DFT results

r²SCAN gives the (110) surface of VPd2Cu in P4/mmm (3.8 Å film) a magnetization M of 0.64 μB per atom.
mBEEF gives SrCoNi2 in R-3m a magnetization M of 0.60 μB per atom.
GGA-PBEsol gives the (010) Fe2Nb2O7 surface in No. 12 (d_slab = 8.1 Å) a magnetization M of 0.73 μB per atom.
GGA-PBEsol gives the (100) Mn2FeCo surface in No. 139 (d_slab = 6.9 Å) (remark: doubtful) a magnetization M of 0.58 μB per atom.
HSE gives the (11-20) NiCuF6 surface in No. 148 (d_slab = 12.2 Å) (remark: doubtful) a magnetization M of 0.23 μB per atom.
GGA-PBEsol predicts that the (101) BaFeP surface in No. 129 (d_slab = 10.6 Å) has a magnetization M of 0.14 μB per atom.
r2SCAN+rVV10 gives the (100) CoPdNi surface in No. 12 (d_slab = 21.3 Å) a magnetization M of 1.03 μB per atom.
r²SCAN predicts that the (001) surface of Fe2Pd6Ag in C2/m (7.6 Å film) has a magnetization M of 1.00 μB per atom.